First-principles data

Crystal & Case & Method & Remark & Result \\
\hline
uncharged 180° domain wall in an SnS-type monolayer of SnSe & started on a row with an upper metal, two walls per 6 cells & r2SCAN+rVV10 & not checked against measurements; the wall may be at a saddle, and functionals differ widely & domain wall formation energy (< 0 when stripe domains are lower in energy) 44.90 meV/Å; polar displacement ratio u$_{max}$/u$_0$ (peak between walls over uniform layer) 0.84 \\
metathesis reaction BBr$_3$ + Si$_2$H$_6$ → BHBr$_2$ + SiH$_3$SiH$_2$Br in the gas phase & - & transition-state theory with Eckart tunneling on CCSD(T)//ωB97X-D3(BJ) & not checked against measurements; its basis overbinds saddles with such heavy atoms, so the barrier is probably too low & log10 of the high-pressure-limit rate constant (cm³ molecule⁻¹ s⁻¹) at 100 °C -26.2; log10 of the high-pressure-limit rate constant (cm³ molecule⁻¹ s⁻¹) at 200 °C -23.7; log10 of the high-pressure-limit rate constant (cm³ molecule⁻¹ s⁻¹) at 300 °C -22.1; log10 of the high-pressure-limit rate constant (cm³ molecule⁻¹ s⁻¹) at 400 °C -20.9 \\
anatase polymorph of TiO$_2$ with 1 Y and 1 V incorporated substitutionally at Ti sites for every 8 formula units & lowest-energy ordering found, stress-free Cm structure, ideal anatase setting with a ≤ b, clamped single-domain response at 0 K & DFT (PBEsol) & the same calculation in r2SCAN+rVV10 missed its lab check; a very soft mode makes the permittivity uncertain along one axis; functionals disagree over twofold along one direction; functionals give different space groups; the cell is polar, so this may be a frozen ferroelectric's response & Tr(ε$_{static}$)/3 157; static relative permittivity along the a axis 391; static κ along the b axis 58.6; total (ionic + electronic) dielectric constant in the c direction 22.4 \\
gaseous (tert-butylimido)tris(diethylamido)niobium (Nb(NtBu)(NEt2)3) & N atom (bonded to C and Nb), isolated molecule & r2SCAN on r2SCAN+rVV10 geometries & - & N Bader charge (ground state) -1.27 e; Bader charge on N in the core-hole state, including the charge of the hole -1.14 e \\
electron-impact ion-pair formation from gas-phase ZrCl$_3$(NCO) yielding ZrCl$_3$⁺ and NCO⁻ & - & r2SCAN-D4//ωB97X-D3(BJ) & not checked against measurements & thermochemical threshold at 0 K 9.39 eV \\
hydroxylated anatase TiO2(001), with 4.7 terminal OH per nm² & surface Ti atom (bonded to 5 O, and to O of the adsorbate; 1.5 Å below the adsorbate-free surface's top heavy atom) beside the adsorbed product of the step O-TiCl3* + H2O → O-TiCl2(OH)* + HCl (earlier: TiCl4 binds at O-H and loses Cl as HCl), coverage 0.78 per nm² & r2SCAN+rVV10 & the real surface's full reconstruction is left out; the product may have lower forms & minimum Ti–O bond length 1.82 Å; longest Ti–O bond length 2.17 Å; interatomic distance of the Ti-O bond (substrate to adsorbate) 2.00 Å \\
baddeleyite-type HfO$_2$ & boron at an interstitial site, total spin moment of 1 μB in the -2 charge state and 0 μB in the -3 charge state, with a metastable structure in the -2 charge state & hybrid DFT (HSE06) & one charge is never the lowest (negative U) & mass-weighted displacement ΔQ between charge states -2 and -3 2.71 amu^½ Å; largest atom displacement on changing charge state, -2/-3 0.22 Å \\
the gas-phase dissociative ionization e⁻ + SiCl2(OH)2 → SiCl(OH)2 + Cl⁺ + 2 e⁻ & - & r2SCAN-D4//ωB97X-D3(BJ) & not checked against measurements & thermochemical threshold at 0 K 17.82 eV \\
gallium-doped Al$_{0.75}$Sc$_{0.25}$N, hexagonal BN-like polymorph with planarity enforced, 8.33% cation-site doping & wz (0001) in-plane lattice, ε$_∥$ = 0%, 1 SQS, Al$_{32}$Sc$_{12}$Ga$_4$N$_{48}$ & r2SCAN+rVV10 & - & average Bader charge per Al atom 2.52 e; average Bader charge per Ga atom 1.70 e; average Bader charge per Sc atom 1.85 e; average Bader charge per N atom -2.28 e \\
the gas-phase dissociative electron attachment e⁻ + BCl2(NHMe) → BCl2⁻ + NHMe & - & ωB97M-V//ωB97X-D3(BJ) & not checked against measurements & thermochemical threshold at 0 K 4.25 eV \\
an O vacancy with added F near the interface of amorphous SiO2 on amorphous InGaZnO4 & 3.1 Å into the amorphous InGaZnO4 from interface 2 & hybrid DFT (HSE06) & one site in one model; a lower structure may be missing; not checked against measurements & F binding energy with E$_F$ at the valence band edge of a-InGaZnO$_4$ (free-atom reference, positive = bound) 3.04 eV; energy gain on capture of a free F atom (positive if bound), Fermi level at the centre of the a-InGaZnO$_4$ gap 4.35 eV \\
CH$_3$C* → CH$_3$* + C* on Pt(111) & - & rev-vdW-DF2 & not checked against measurements & reaction energy for separately adsorbed reactants and products 0.89 eV \\